First-principles data

Mg5SnSb2 (space group R-3m)
functional: r2SCAN+rVV10
energy of formation: -0.40 eV/atom